Crystal; Symmetry; Case; Theory; Remark; Result
cubic BAs; F-43m; S on As's site; r2SCAN with HSE06 band edges; this method missed its lab check on levels; "ZPL position for hole capture by a center of charge 0 1.62 eV; d_FC (hole capture, initial charge state 0) 0.49 eV; mean phonon energy of the q → q + 1 hole-capture transition with q = 0 46 meV; Huang–Rhys factor (lower bound) for hole capture in the 0 charge state 10.7; classical barrier ΔE_b for non-radiative hole capture in the 0 charge state 0.65 eV; luminescence band width at 300 K for capture of a hole by the defect with charge 0 0.42 eV"
GeAsSe; Pnna; interstitial P; hybrid DFT (HSE06); "a lower state may be missing; this method missed its lab check on levels"; "E_ZPL (electron capture, initial charge 0) 1.23 eV; Franck-Condon shift d_FC for capture of an electron by a center of charge 0 0.25 eV; average vibrational quantum for electron capture by a centre of charge 0 18 meV; lower limit of the Huang-Rhys parameter for electron capture at q = 0 13.7; configuration-coordinate crossing-point barrier for electron capture by the 0 charge state 0.95 eV; vertical emission energy for radiative electron capture by the 0 state 0.98 eV"